Crystal & Method & Result & lab value \\
\hline
hexagonal InGaO3 & GGA-PBE & E_form -1.69 eV/atom & - \\
alpha-Mg & r2SCAN meta-GGA & stiffness matrix element C33 73.8 GPa; stiffness matrix element C44 22.3 GPa; stiffness matrix element C66 20.7 GPa & C33 61.6 GPa (single crystal, 298 K), C44 16.5 GPa (single crystal), C66 17.38 GPa (hcp, 240 K) \\